When the etch step (*Si)2SiF2 + HCl(g) → (*Si)SiClF2 + *SiH (HCl breaking the Si-Si back bond; once the site has reacted with 1 F2) on (2×1)-reconstructed Si(100) surface with each dimer atom capped by a single F (periodic slab with a lateral area of 1.18 nm²) is calculated with transition-state theory on HSE06-D3(BJ)//r²SCAN+rVV10 with a ωB97M-V cluster correction (remark: r2SCAN+rVV10 missed its lab check on barriers), the decadic logarithm of the barrier-crossing frequency per vacant site in s⁻¹ from the gas at 1 Torr and 25 °C is -27.7, the decadic logarithm of the barrier-crossing frequency per vacant site in s⁻¹ from the gas at 1 Torr and 250 °C is -14.6, the decadic logarithm of the barrier-crossing frequency per vacant site in s⁻¹ from the gas at 1 Torr and 600 °C is -7.4, the log10(k/s⁻¹) for barrier crossing from the adsorbed state at 25 °C is -21.3 and the log10(k/s⁻¹) for barrier crossing from the adsorbed state at 250 °C is -7.1.
When the reaction O-AlMe(OiPr)* + H → O-Al(OiPr)(CH2)* + H2 (hydrogen abstraction by a radical; following O-H* + AlMe2(OiPr) → O-AlMe(OiPr)* + CH4; the grafted Al is bonded to one O and one OH of the surface) on α-cristobalite SiO2(101) with 4.9 Q3 silanols (single Si-OH) per nm² (1.63 nm² slab cell) is calculated with transition-state theory on rev-vdW-DF2//r²SCAN+rVV10 (remark: not checked against measurements), the log10 of the number of barrier crossings per second per free site from the gas at 1 Torr, 100 °C is 5.1, the log10 of the number of barrier crossings per second per free site from the gas at 1 Torr, 200 °C is 5.0, the log10 of the number of barrier crossings per second per free site from the gas at 1 Torr, 300 °C is 4.9 and the log10 of the number of barrier crossings per second per free site from the gas at 1 Torr, 400 °C is 4.9.